First-principles data

We ran LAK on r²SCAN geometries on an O atom (bonded to 2 In, 1 Ga and 1 Zn; to 1 In, 1 Ga and 1 Zn without the defect; 3.74 Å from the defect) at interstitial H (charge +1; as a hydroxyl; nearest metals In at 2.3 Å, Ga at 2.6 Å, In at 2.6 Å, In at 2.7 Å and Ga at 2.9 Å) in amorphous 2:2:1 indium-gallium-zinc oxide (remark: such values missed their lab check; a learned potential made the glass) and found that its NQCC C_Q for ¹⁷O is 2.61 MHz.

We ran r²SCAN ΔSCF on r²SCAN+rVV10 geometries on an O atom (in C13H17HfO; bonded to C and Hf, and to Hf of the surface) of the adsorbed product of the step O-H* + Hf(MeCp)2Me(OMe) → O-Hf(MeCp)2(OMe)* + CH4 on hydroxylated monoclinic HfO2 (-111) facet with 2.3 terminal OH and 2.3 μ-OH groups per nm² (adsorbate coverage of 0.76 per nm²) (remark: not checked against measurements; the product may have lower forms) and found that its core-level O 1s binding-energy shift (relative to O bonded to C and Hf in gaseous Hf(MeCp)2Me(OMe)) is 0.45 eV, its initial-state part of the O 1s shift (relative to O bonded to C and Hf in gaseous Hf(MeCp)2Me(OMe)) is 1.50 eV and its final-state (screening) part of the O 1s shift (relative to O bonded to C and Hf in gaseous Hf(MeCp)2Me(OMe)) is -1.05 eV.

We ran optB88-vdW//r²SCAN+rVV10 on the reaction [C5H7O2]* + HfCp(NMe2)3 → NMe2* + [C5H7O2]Hf(C5H5)(NMe2)2* (HfCp(NMe2)3 = (cyclopentadienyl)tris(dimethylamido)hafnium) at a full inhibitor layer of acetylacetone (enol) (bound by Hacac → C5H7O2* + ½ H2; 2.7 per nm²), less one molecule per cell, on bare (111) face of copper (slab cell with a surface area of 1.48 nm²) (remark: not checked against measurements; an unconfirmed saddle) and found that its ETS − E(separated reactants) is -0.42 eV and its energy barrier with respect to the adsorbed state is 0.88 eV.

When the reaction CH3O3S* + H2 → MeSO3H + H* at a full inhibitor layer of methanesulfonic acid (bound by MeSO3H + OH* → CH3SO3* + H2O; 3.6 per nm²) on a-Al2O3 with a surface OH coverage of 7.2 per nm² (slab cell with a surface area of 1.11 nm²) is calculated with optB88-vdW//r²SCAN+rVV10 (remark: r2SCAN+rVV10 missed its lab check on layers' densities and losses; a lower path may exist; one patch of a glass that a learned potential made; the reference surface relaxed to a lower form; the slab has a lower form), the energy barrier with respect to the adsorbed state is 2.15 eV and the ETS − E(separated reactants) is 2.05 eV.

When the reaction SiH2Cl2(g) → SiHCl2* + H* (dissociative adsorption; SiHCl2 goes to the Ge atom and H to the Si atom) at neighbouring atoms of two dimers in one row (bare Si and bare Ge) on 2×1-reconstructed clean Si(001) (lateral cell area of 2.36 nm²) is calculated with r²SCAN+rVV10 (remark: this method missed its lab check on barriers; the path was followed in a higher electronic state), the activation energy with respect to the adsorbed reactant is 0.37 eV, the saddle-point energy relative to the separated reactants is -0.08 eV, the reverse barrier is 1.90 eV and the overall activation energy, largest rise from any state to a later one is 0.37 eV.

When amorphous Rh80C20 (a-Rh80C20) (prepared by the melt-quenching technique) is calculated with GGA-PBEsol (remark: some light atoms bonded to each other; not fully relaxed; a learned potential made the glass), the dens. is 11.1 g/cm3.

When wurtzite GaN with Li on 8.33% of the cation sites and Si on 16.7% of the cation sites (stress-free, one quasi-random Ga36Si8Li4N48 cell, single domain) is calculated with GGA-PBEsol (remark: not checked against measurements), the piezoelectric coefficient e33 is 0.78 C/m², the piezoelectric coefficient e31 is -0.37 C/m², the piezoelectric coefficient e15 is -0.28 C/m² and the e31,f is -0.56 C/m².

When anatase-type TiO2 containing 1 oxygen vacancy and 2 Ti-site La for every 12 formula units (minimum-energy configuration among those examined, no residual stress, sp. gr. P1, anatase parent-cell axes (a ≤ b), monodomain at constant strain and 0 K) is calculated with LDA (remark: the same calculation in r2SCAN+rVV10 missed its lab check; the anatase cell is partly reconstructed), the mean static relative permittivity is 25.3, the static relative permittivity along the a axis is 28.0, the b-axis static k value is 26.0 and the c-axis static κ is 21.8.